Simulation summary

Task: estimate the HSE result for a pair made of a Mg vacancy and H in an interstitial position (V_{Mg}–H_{i}) in magnesium monoxide (MgO) (Fm-3m) (ground-state configuration in each charge state) (remark: not checked against measurements).
Answer: lowest principal value of the defect elastic dipole, q = -1, Fermi energy at the valence-band maximum (expansion positive) 0.4 eV, middle principal elastic dipole moment at charge -1, Fermi level at VBM (sign convention: positive expands the crystal) 3.9 eV and largest eigenvalue of the defect force-dipole tensor at charge -1, with the Fermi level at the valence band edge (positive when the defect expands the lattice) 3.9 eV

Q: What does RPBE-D3//r2SCAN+rVV10 give for H2O adsorbed on a clean 4H-SiC (11-20) slab (coverage 0.93 per nm², reacted: split into OH (on Si) and H (on C), 1 O-H bond opened) (remark: the same calculation in r2SCAN+rVV10 missed its lab check; other products may be lower)?
A: The reaction energy for chemisorption from the gas, with reaction at the surface (negative = exothermic) is -3.13 eV.

Q: What does DLPNO-CCSD(T)/CBS//B3LYP-D4 plus ωB97M-V/SMD solvation with no outer waters give for the substitution of H2O in [ZrF2(H2O)6]²⁺ by F⁻ to give [ZrF3(H2O)5]⁺ in water (remark: the same calculation in ωB97M-V/SMD missed its lab check; the method's mean absolute error on like measurements is 9.5 log units)?
A: The common logarithm of the equilibrium binding constant at 25 °C is 23.1.

Task: estimate the ωB97M(2)//PBE0-D3(BJ) result for the gas-phase reaction TiCp2Me2 + NH3 → TiCpMe2(NH2) + CpH (remark: not checked against measurements; the barrier from the reactants' complex may be much higher).
Answer: H_TS − ΣH(separated reactants) at 298 K, one step 161.7 kJ/mol

Q: What does ωB97M-V/C-PCM//B3LYP-D4 with no outer waters give for [Ga(H2O)6]³⁺ + CH4N2O ⇌ [Ga(CH4N2O)(H2O)5]³⁺ + H2O in water (ligand, in any protonation state: urea) (remark: the same calculation in ωB97M-V/SMD missed its lab check)?
A: The common logarithm of the equilibrium binding constant at 25 °C is 5.8.

Q: What does r²SCAN give for an As dopant on a Hf site (AsHf) in monoclinic hafnium dioxide (P2_1/c) (net charge -1 e)?
A: The q_Bader(O) averaged over 2 atoms 3.5 Å from the defect center is -1.33 e, the q_Bader(Hf) averaged over 2 atoms 3.6 Å from the defect center is 2.65 e, the Bader effective charge of an individual Hf atom at a distance of 3.7 Å from the defect center is 2.64 e and the Bader effective charge of an individual O atom at a distance of 4.6 Å from the defect center is -1.29 e.

Task: estimate the ωB97M-V//ωB97X-D3(BJ) result for electron-impact ion-pair formation from gas-phase SiF3(NH2) giving SiF2(NH2)⁺ and F⁻ (remark: not checked against measurements).
Answer: thermochemical threshold at 0 K 11.14 eV

Task: estimate the optB88-vdW//rev-vdW-DF2 result for the reaction Ru(CH3C(CH2)C(CH2)CH2)(CO)3* → Ru(CO)3* + CH3C(CH2)C(CH2)CH2* on Ru/Si-terminated CsCl-type RuSi(110) (remark: the same calculation in rev-vdW-DF2 missed its lab check).
Answer: energy barrier for the surface reaction from the adsorbed initial state 0.66 eV